MoF6* dissociation to MoF5* + F* on H/Mo(110) with 10.7 H atoms/nm², cell cross-section 1.12 nm^2
functional: r2SCAN+rVV10//rev-vdW-DF2
remark: the same calculation in rev-vdW-DF2 missed its lab check on clean surfaces' barriers; the barrier may be too low, as DFT didn't follow the whole path; no saddle was found on the path
highest energy on the proposed pathway, relative to the vapor-phase reactant: -2.74 eV

the reaction Al(CH3)Cl2* → Al(CH3)Cl* + Cl* on Ru(0001)
functional: RPBE//rev-vdW-DF2
remark: the path may not begin at the reactant's pose; no saddle, as the path falls straight to the products; the top lies below the separated reactants or products
highest energy on the proposed pathway, relative to the vapor-phase reactant: -1.03 eV